First-principles data

PET-MAD-S 1.6+D3(BJ) (machine-learned potential) predicts that Zn2Cd2S3Te [Pmm2, No. 25] has a V/N of 24.0 Å^3/atom.
r2SCAN+rVV10 predicts that a sheet of BiSbSe3 (two layers, parallel, Se over a deeper Se) (remark: doubtful) has an ionization energy of 5.47 eV.